According to PBEsol, ordered In0.625Ga0.375Te (Pm) has a ⟨dNN⟩ (Te site, 3-fold coordination) of 2.923 Å. At the r2SCAN+rVV10 level, HfZrPtTe6 (hafnium zirconium platinum telluride) (Cm) shows a ⟨dNN⟩ (Te site, 3-fold coordination) of 2.841 Å. According to r2SCAN+D3(BJ), HfSnTe4 (hafnium tin telluride) (C2/m) has a ⟨dNN⟩ (Te site, 3-fold coordination) of 2.924 Å. According to r2SCAN+rVV10, SnReTe4 (tin rhenium telluride) (C2/m) has a ⟨dNN⟩ (Te site, 3-fold coordination) of 2.846 Å.